{"compound": "trigonal Mo2WTaC4", "space_group": "P3m1, trigonal", "system": "at 3 GPa", "method": "PBEsol", "V/N [Å³ per atom]": 10.4}